* monoclinic HfO₂ in P2₁/c, substitutional Os on the Hf site (Os_Hf), charge +2, spin 1, about C1 symmetry, nucleus: Hf with 7 O at 2.02 to 2.23 Å, 3.44 Å from the atom with the most spin: PBEsol on HSE06 geometries (remark: hardly checked against measurements for such a metal; the isotropic part lacks core polarization) A_iso(¹⁷⁷Hf) 9.02 MHz, ¹⁷⁷Hf dipolar HFC A_dip (A∥ = A_iso + 2A_dip) 1.03 MHz
* 2H-AlN, substitutional Hf on the Al site paired with substitutional S on the N site (Hf_Al–S_N), charge +1, spin 1/2, about Cs symmetry, nucleus: Hf with 4 N at 2.03 to 2.40 Å and 1 S at 2.41 Å, part of the defect and with the most spin: r2SCAN on HSE06 geometries (remark: hardly checked against measurements for such a metal; the orbital term is left out, and may be large; the isotropic part lacks core polarization) A_iso(¹⁷⁷Hf) -38.1 MHz, ¹⁷⁷Hf dipolar HFC A_dip (A∥ = A_iso + 2A_dip) -9.87 MHz
* zircon-type HfSiO₄, substitutional vanadium on the Hf site, charge -1, spin 1, about Cs symmetry, nucleus: Hf with 8 O at 2.10 to 2.29 Å, 3.52 Å from the atom with the most spin: DD-PBE0 on HSE06 geometries (remark: hardly checked against measurements for such a metal; the isotropic part lacks core polarization) A_iso(¹⁷⁷Hf) 2.92 MHz, ¹⁷⁷Hf dipolar HFC A_dip (A∥ = A_iso + 2A_dip) 0.20 MHz
* ordered Hf₀.₅Zr₀.₅O₂ in Pc, substitutional F on the O site paired with substitutional W on the Hf site (F_O–W_Hf), polar orthorhombic phase, Hf and Zr in alternate (001) planes, charge -1, spin 1, on the O site with 2 Hf and 1 Zr at a mean 2.11 Å, about C1 symmetry, nucleus: Hf with 7 O at 2.06 to 2.21 Å, 3.18 Å from the atom with the most spin: r2SCAN on HSE06 geometries (remark: hardly checked against measurements for such a metal; the isotropic part lacks core polarization) A_iso(¹⁷⁷Hf) 0.78 MHz, ¹⁷⁷Hf dipolar HFC A_dip (A∥ = A_iso + 2A_dip) 0.56 MHz
* bixbyite Y₂O₃, substitutional Hf on the Y site paired with substitutional N on the O site (Hf_Y–N_O), charge -1, spin 1/2, on the Y site with 6 O at a mean 2.28 Å, about C1 symmetry, nucleus: Hf with 1 N at 2.03 Å and 5 O at 2.09 to 2.35 Å, part of the defect, 3.58 Å from the atom with the most spin: DD-PBE0 on HSE06 geometries (remark: hardly checked against measurements for such a metal; the isotropic part lacks core polarization) A_iso(¹⁷⁷Hf) 10.3 MHz, ¹⁷⁷Hf dipolar HFC A_dip (A∥ = A_iso + 2A_dip) -0.11 MHz
* α-quartz GeO₂ in P3₁21, substitutional Hf on the Ge site paired with a Ge-site vacancy (Hf_Ge–V_Ge), charge -1, spin 1/2, about C1 symmetry, nucleus: Hf with 6 O at 1.97 to 2.57 Å, part of the defect, 2.57 Å from the atom with the most spin: PBEsol on HSE06 geometries (remark: the isotropic part lacks core polarization) A_iso(¹⁷⁷Hf) -5.12 MHz, ¹⁷⁷Hf dipolar HFC A_dip (A∥ = A_iso + 2A_dip) -0.24 MHz
* m-ZrO₂, substitutional Hf on the Zr site paired with substitutional Si on the Zr site (Hf_Zr–Si_Zr), charge -1, spin 1/2, about C1 symmetry, nucleus: Hf with 7 O at 2.04 to 2.26 Å, part of the defect, 3.45 Å from the atom with the most spin: r2SCAN on HSE06 geometries (remark: the isotropic part lacks core polarization) A_iso(¹⁷⁷Hf) 14.3 MHz, ¹⁷⁷Hf dipolar HFC A_dip (A∥ = A_iso + 2A_dip) 0.88 MHz
* β-Ga2O3 in C2/m, Hf on Ga's site next to Mg on Ga's site, charge +1, spin 1/2, on the Ga site with 6 O at a mean 2.00 Å and the Ga site with 6 O at a mean 2.00 Å, about C1 symmetry, nucleus: Hf with 6 O at 1.97 to 2.18 Å, part of the defect, 4.8 Å from the atom with the most spin: r2SCAN on HSE06 geometries (remark: the isotropic part lacks core polarization) A_iso(¹⁷⁷Hf) -0.24 MHz, ¹⁷⁷Hf dipolar HFC A_dip (A∥ = A_iso + 2A_dip) 0.02 MHz